Computed values

| crystal | space group | case | method | result |
|---|---|---|---|---|
| monoclinic HfZr<sub>5</sub>N<sub>6</sub> | Cm, no. 8 | -1.6% biaxial strain in the (001) plane | PET-MAD-S 1.6 (machine-learned potential) | elastic strain energy 10.39 meV atom⁻¹; average in-plane stress (σ<sub>xx</sub> + σ<sub>yy</sub>)/2 (tensile > 0) -8.906 GPa |
| orthorhombic CoNiSi<sub>2</sub> | Pmn2<sub>1</sub>, no. 31 | +2.25% shear strain between [001] and [010] | GFN1-xTB (tight binding) | elastic strain energy 2.003 meV atom⁻¹; τ 2.176 GPa |
| NaScF4 | P-6 | +2% biaxial strain in the (11-20) plane, other dimensions held | PET-OMat-S (machine-learned potential) | elastic strain energy 5.294 meV atom⁻¹; average in-plane stress (σ<sub>xx</sub> + σ<sub>yy</sub>)/2 (tensile > 0) 3.632 GPa |
| orthorhombic PtNiCu<sub>2</sub>Al<sub>4</sub> | Pmmm, no. 47 | -3% biaxial strain in the (001) plane, other dimensions held | PET-OMat-S (machine-learned potential) | elastic strain energy 24.00 meV atom⁻¹; average in-plane stress (σ<sub>xx</sub> + σ<sub>yy</sub>)/2 (tensile > 0) -10.37 GPa |